Calculated properties

freestanding (010)-oriented HfO₂ thin film 6 cation layers thick, cut from the ferroelectric orthorhombic Pca2_1 phase, in-plane variable-cell relaxation, area A taken as cut, bare surfaces, polar axis ∥ [001] by PBEsol on r2SCAN+rVV10 geometries (remark: not checked against measurements) -> surface energy γ (mean of both faces) 1.9 J m⁻², energy with respect to the bulk monoclinic (P21/c) phase 580.2 meV per cation, ΔE_bulk of the parent phase relative to the m-phase (P21/c) 60.0 meV per cation, abs. face-to-face vacuum-level offset 0.00 eV
gas-phase reaction NH3 + cyclo[OSiH2OSiH2OSiH2] → NH2SiH2OSiH2OSiH2OH, second reactant: a molecular model of a siloxane ring of three Si; surface modeled: silica by CCSD(T)//ωB97X-D3(BJ) (remark: not checked against measurements) -> enthalpy of the singlet transition state relative to the separated reactants at 298 K 120.2 kJ mol⁻¹
gaseous Ge(vinyl)3, name: trivinylgermanium by B2GP-PLYP-D3(BJ)//ωB97X-D3(BJ) (remark: not checked against measurements) -> vertical ionization energy 6.77 eV, IP_ad 6.02 eV, VEA 0.97 eV, EA_ad 1.62 eV, vertical electron detachment energy of the anion 2.18 eV
TiC in No. 225, vacancy-assisted silver migration, Ti-site substitutional–vacancy pair, vacancy also on the Ti site by HSE06 on r2SCAN geometries (remark: not checked against measurements; a lower path may be missing; a hybrid on so coarse a k-mesh is unreliable in a metal; activation energies built on it missed their lab check) -> barrier to long-range 3D migration 6.19 eV, energy of the highest solute–vacancy exchange transition state above the lowest-energy solute–vacancy pair 6.19 eV